## (101) surface of α-cristobalite SiO₂ with a single-silanol density of 4.9 nm⁻², etch step (*O)3SiH + H2O(g) → (*O)3Si(OH) + H2(g) (H2O replacing H), in-plane cell area of 1.63 nm²
rev-vdW-DF2//r2SCAN+rVV10 results
remark: r2SCAN+rVV10 missed its lab check on barriers
activation barrier (from the adsorbed state): 1.78 eV
transition-state energy (relative to the separated reactants): 1.11 eV
reverse barrier (from the adsorbed products): 2.26 eV

## dimerized Si(100)-(2×1), θ(H) = 1 ML, one H on every dimer atom, reaction Si-H* + HfCp(NMe2)3 → Si-NMe2* + HfH(C5H5)(NMe2)2 (ligand's swap with surface hydrogen), surface supercell of 1.18 nm²
r2SCAN+rVV10 results
remark: not checked against measurements; a lower path may exist
activation barrier (from the adsorbed state): 1.24 eV
transition-state energy (relative to the separated reactants): 0.57 eV
reverse barrier (from the adsorbed products): 0.82 eV
overall barrier (largest rise from any state to a later one, desorption included): 1.24 eV